| Compound | Symmetry | Case | Method | Remark | Result |
|---|---|---|---|---|---|
| Ra2ZrSnO6 | Fm-3m | V_Zr^{0} center, supercell of 40 atoms | rev-vdW-DF2 | doubtful: the moment doesn't fit the electron count, so bands are partly filled on this k-mesh | net spin moment of the cell 1.794 μB; largest spin moment on one atom 0.097 μB |
| B1 PuSe | - | - | MACE-MPA-0 (machine-learned potential) | - | shear modulus (Hill average) 39.05 GPa; Young's modulus (Hill average) 97.27 GPa; elastic constant C11 173.1 GPa; elastic constant C12 8.97 GPa; elastic constant C44 22.54 GPa; Poisson's ratio (Hill average) 0.245 |
| BaCaZn2Sn2 (11-20) surface | P-3m1 | 7.0 Å thin film | PBEsol | - | density of states within about 0.2 eV of the Fermi level 0.489 states/eV per atom |
| LiAuP2 | C2/m | - | HSEsol | - | calculated smallest direct gap 2.034 eV |